Calculated properties

When the band of the antisymmetric deformation of CH3 bonded to C (mixed with the scissor of CH2 bonded to C and N; 5 modes per cell) at the reacting site after the step O-H* + SiMe3(NEt2) → O-SiMe2(NEt2)* + CH4 on OH-terminated amorphous SiO2 (4.1 OH nm⁻²) (lateral cell size 1.5 nm²) is calculated with r2SCAN+rVV10 (remark: one small patch, and a learned potential made the glass; the product may have lower forms), the share of the named motion in the band is 66 %.